hexagonal AgGeSc (P6̄2m, no. 189)
functional: DFT (r2SCAN)
average net Bader charge per Sc atom: 1.58 e
average net Bader charge per Ag atom: -0.49 e
average net Bader charge per Ge atom: -1.09 e

tetragonal Ag₂Au₉Sn (P4/mmm, no. 123)
functional: DFT (r2SCAN)
worst-axis ρ0λ: 12.0 ×10⁻¹⁶ Ω m²